Simulation summary

formula & space group & functional & ρ [g cm⁻³] & energy above the lowest-energy combination of other phases [meV per atom] & E$_{coh}$ [eV atom⁻¹] \\
\hline
CuInZrS3 & Cmcm & r2SCAN+rVV10 & 4.92 & 24 & 4.78 \\